Calculated properties

Within r²SCAN+rVV10, the band of the O-H stretch of hydrogen-bonded OH bonded to Si (the highest in wavenumber of 3 such; one mode per cell) at the reacting site after the step O-H* + SiMe3(NEt2) → O-SiMe2(NEt2)* + CH4 on a-SiO₂ surface at a coverage of 4.1 OH/nm² (lateral cell size 1.5 nm²) (remark: not checked against measurements; one small patch, and a learned potential made the glass; the product may have lower forms) is found to have an infrared intensity (per cell, field normal to the surface) of 13 km/mol. the aqueous cleavage of the Ga-Sb bond of GaCl2(H2O)-SbH2 (a cluster model of GaSb) by OH⁻ (3 further explicit waters, etchant at 1 mol/L, hydrolysis) was studied in LC-ωPBE-D3(BJ)/SMD//B3LYP-D4 (remark: this method missed its lab check; includes the metal's uptake of water; the metal may hold too few waters), where its Gibbs energy of the reactant complex relative to the separated reactants (25 °C) equals -61.7 kJ/mol, its Gibbs energy of the first transition state relative to the separated reactants (Ga-O forms and Ga-Sb breaks, 25 °C) equals 42.1 kJ/mol, its Gibbs energy of the intermediate relative to the separated reactants (with the bond broken and no new group other than water on the metal, 25 °C) equals 20.7 kJ/mol, its Gibbs energy of the second transition state relative to the separated reactants (H transfer, 25 °C) equals 27.0 kJ/mol and its Gibbs energy of the product complex relative to the separated reactants (25 °C) equals -51.5 kJ/mol. An ordered monolayer of the thiol C6H5F9S (R-SH → RS* + H*, R = 1H,1H,2H,2H-perfluorohexyl, H* on a surface anion) on clean wz-ZnO(101̄0) surface (1-molecule cell, 2.98 molecules/nm²) was studied in rev-vdW-DF2 (remark: this kind of calculation missed its lab check; such tilts were far too large), where its tilt of the tails from the surface normal equals 49 degrees. Within PBEsol ΔSCF on r²SCAN+rVV10 geometries, a C atom (bonded to H, O and 2 C; one of 4 alike) of intact adsorbed Hf(OiPr)4 on hydroxylated monoclinic HfO2(-111), with 2.3 terminal OH and 2.3 bridging OH per nm² (coverage 0.57 per nm²) (remark: not checked against measurements) is found to have a core-level C 1s binding-energy shift (relative to C bonded to H, O and 2 C in gaseous Hf(OiPr)4) of -0.36 eV. Be-doped Ge (Fd-3m, 6.8×10²⁰ cm⁻³, 1.56 at.% substitutional Be) (periodic neutral impurities, r2SCAN lattice of the undoped host, spin-orbit coupling neglected, conduction band minimum taken at the L point) was studied in TASK on r²SCAN geometries (remark: the same calculation in HSE06 missed its lab check; the band edge that is followed isn't the host's outermost in this method), where its calculated change in the band gap (undoped host with as many holes in jellium) equals 0.017 eV. Within r²SCAN on HSE06 geometries, a pair made of a Ga-on-As antisite and a B-on-Ga substitution in GaAs (charge -1, spin 1/2, about Cs symmetry, nucleus: B with 1 Ga at 2.12 Å and 3 As at 2.15 Å, part of the defect, 2.12 Å from the atom with the most spin) (remark: in a test radical the isotropic part was over 25% off the all-electron value) is found to have an isotropic ¹¹B hyperfine coupling a of -6.99 MHz and an axial ¹¹B hyperfine coupling b (A∥ = a + 2b) of -0.19 MHz. Within r²SCAN+rVV10, the band of the skeletal bend at W bonded to five F and O (mixed with the Ru-F stretch of F bonded to Ru and W; one mode per cell) at the reacting site after the step WF6 → WF5* + F* on Ru(0001)-(2×2)-O (hcp hollow, 1/4 ML) (lateral cell size 1.0 nm²) (remark: not checked against measurements; the product may have lower forms) is found to have an infrared intensity (per cell, field normal to the surface) of 0.0 km/mol. the reaction Cu(acac)2(g) + CH3CH2OH(g) → Cu(s) + 2 Hacac(g) + CH3CHO(g) (Hacac: acetylacetone (enol), acac: acetylacetonate) was studied in ωB97M-V with measured sublimation enthalpies (remark: this method missed its lab check), where its reaction enthalpy at 298 K equals -0.11 eV. Mo in an interstitial position in corundum (Al₂O₃) (charge +2, spin 1, about S6 symmetry, nucleus: O with 4 Al at 1.86 to 1.99 Å, 3.3 Å from the atom with the most spin, mean of 6 alike) was studied in r²SCAN on HSE06 geometries (remark: in a test radical the isotropic part was over 25% off the all-electron value), where its isotropic ¹⁷O hyperfine coupling a equals 0.36 MHz and its axial ¹⁷O hyperfine coupling b (A∥ = a + 2b) equals -0.23 MHz. Within LDA, a bilayer of H-WSTe (S-W-Te from the bottom) on H-WSTe (Te-W-S from the bottom) midway between AbA BcB and AbA CaC stacking (stacking notation starts at the bottom, capitals mark anions) (remark: not checked against measurements) is found to have an energy relative to AbA BcB stacking of 20.85 meV per unit cell and an interlayer spacing between the facing atomic planes of 2.960 Å. Within HSE06 (partly with r²SCAN force constants) + T-matrix and Boltzmann transport, S on O's site in β-Ga2O3 in C2/m (threefold (two octahedral Ga neighbors) O site, charge +2, S relaxed off the site, no free-carrier scattering, 1e20 defects/cm³) (remark: the same calculation in r2SCAN missed its lab check on dopants that give free carriers; the defect's scattering is probably a little low) is found to have a mean phonon-defect scattering rate from the force-constant change alone (1.5 THz) of 4.9 ns⁻¹, a mean phonon-defect scattering rate from the force-constant change alone (2 THz) of 22 ns⁻¹, a mean phonon-defect scattering rate from the force-constant change alone (3 THz) of 100 ns⁻¹, a mean phonon-defect scattering rate from the force-constant change alone (4 THz) of 130 ns⁻¹ and a mean phonon-defect scattering rate from the force-constant change alone (6 THz) of 130 ns⁻¹. Within r2SCAN, a pair made of a Sc-on-Zr substitution and a C-on-O substitution in monoclinic ZrO₂ (global-minimum configuration found for each charge state) (remark: the supercell may bias an open shell's anisotropy; not checked against measurements) is found to have a slope of the formation energy with tensile biaxial strain in the (001) plane (charge +1, Fermi level at the valence band top) of -12 meV/% and a slope of the formation energy with tensile strain under uniaxial stress along [100] (charge +1, Fermi level at the valence band top) of -37 meV/%.